{"formula": "B4CrV", "sg": "P6/mmm", "case": "(10-12)-oriented surface, slab: large", "xc": "learned potential, on a structure that it relaxed and DFT didn't", "adsorption energy of H by a learned potential, on a structure that it relaxed and DFT didn't [eV]": -0.49, "adsorption energy of S by a learned potential, on a structure that it relaxed and DFT didn't [eV]": -2.06, "adsorption energy of H less that of S by a learned potential, on a structure that it relaxed and DFT didn't [eV]": 1.57}
{"formula": "B4Co3Ru3Y2", "sg": "P2/m", "case": "(010)-oriented surface", "xc": "learned potential, on a structure that it relaxed and DFT didn't", "adsorption energy of H by a learned potential, on a structure that it relaxed and DFT didn't [eV]": -0.80}